Calculated properties

NbIrGe (P-6m2, hexagonal); optB88-vdW; formation energy -0.43 eV per atom